Computed values

According to DFT (r2SCAN), GaPd6Zr [Amm2] (+1% biaxial strain in the (001) plane) has a d_max from Pd to its first coordination shell of 2.869 angstrom and a relative change in the (001) interplanar spacing of -0.886 %.
At the DFT (r2SCAN) level, Hf5Pd [Cmmm] (+0.5% uniaxial strain along [100]) shows a d_max from Pd to its first coordination shell of 2.972 angstrom and an average transverse strain of -0.148 %.
According to r2SCAN+D3(BJ), PdPt5S12 [C2/m] (-0.8% uniaxial strain along [100]) has a d_max from Pd to its first coordination shell of 2.388 angstrom and an average transverse strain of 0.281 %.
At the r2SCAN+D3(BJ) level, PdNb2S6 [C2/m] (+1.2% biaxial strain in the (010) plane) shows a d_max from Pd to its first coordination shell of 2.349 angstrom and a relative change in the (010) interplanar spacing of -0.275 %.
At the DFT (r2SCAN) level, Ni2PdB [Cmcm] (-0.5% biaxial strain in the (001) plane) shows a d_max from Pd to its first coordination shell of 2.662 angstrom and a relative change in the (001) interplanar spacing of 0.739 %.
According to DFT-PBEsol, Pd5Mn [Amm2] (-1.5% uniaxial strain along [100]) has a d_max from Pd to its first coordination shell of 2.761 angstrom and an average transverse strain of 0.526 %.
At the DFT (r2SCAN) level, Sr2Pd2Al [Fdd2] shows a d_max from Pd to its first coordination shell of 2.567 angstrom.
At the DFT (r2SCAN) level, MnP-type PdGe [Pnma] (at 2.5 GPa) shows a d_max from Pd to its first coordination shell of 2.964 angstrom and a relative volume change of -1.710 %.
At the DFT (r2SCAN) level, Pt4Pd [C2/m] (+1% uniaxial strain along [010]) shows a d_max from Pd to its first coordination shell of 2.808 angstrom and an average transverse strain of -0.408 %.
According to DFT (r2SCAN), PdPtNi4Mn2 [Pmmm] (+0.75% biaxial strain in the (001) plane) has a d_max from Pd to its first coordination shell of 2.625 angstrom and a relative change in the (001) interplanar spacing of -0.820 %.
According to DFT (r2SCAN), RhPdBaGe2 [F222] (at 1 GPa) has a d_max from Pd to its first coordination shell of 2.508 angstrom and a relative volume change of -1.738 %.
At the DFT (r2SCAN) level, SrPdIn3Ga [Cm] (-1.5% uniaxial strain along [010]) shows a d_max from Pd to its first coordination shell of 2.815 angstrom.
At the DFT (r2SCAN) level, Pd2CaSrO6 [Amm2] (-2.4% uniaxial strain along [010]) shows a d_max from Pd to its first coordination shell of 2.039 angstrom and an average transverse strain of 0.586 %.
According to DFT (r2SCAN), V6PdPtSi4 [Pm] (-2% uniaxial strain along [010]) has a d_max from Pd to its first coordination shell of 2.968 angstrom and an average transverse strain of 1.032 %.
At the DFT (r2SCAN) level, PdZr2Si2 [Immm] (at 1.5 GPa) shows a d_max from Pd to its first coordination shell of 2.429 angstrom and a relative volume change of -0.916 %.
At the DFT (r2SCAN) level, Pd3Pt3Y2 [Pmmm] shows a d_max from Pd to its first coordination shell of 2.918 angstrom.